W2MoN3 (P4/mmm) by r2SCAN → magnetic moment 0.00 μB per atom
La8Ni4Br7 (C2/m) by r2SCAN (remark: the magnetic order is undecided) → magnetic moment 0.00 μB per atom
SrLa3Hf2Ru2O12 (P1) by r2SCAN (remark: the magnetic order is undecided) → magnetic moment 0.05 μB per atom
Zr2TiO3 (P-62m) by r2SCAN → magnetic moment 0.00 μB per atom
Dy2Ru2GaSi3 (P21/m) by r2SCAN (remark: 4f moments left out) → magnetic moment 0.00 μB per atom
NaZr2N3 (Immm) by r2SCAN → magnetic moment 0.00 μB per atom
TaWSi (P-62m) by r2SCAN → magnetic moment 0.00 μB per atom
Ti6TaZn3Ga18 (R-3) by r2SCAN → magnetic moment 0.00 μB per atom
W4O3TeF16 (P1) by r2SCAN → magnetic moment 0.00 μB per atom
CdSc7In8Te16 (C2/m) by r2SCAN+rVV10 → magnetic moment 0.00 μB per atom
RbAsS6 (P21/m) by r2SCAN+rVV10 → magnetic moment 0.00 μB per atom
CaMgSnSiP4 (Pc) by r2SCAN → magnetic moment 0.00 μB per atom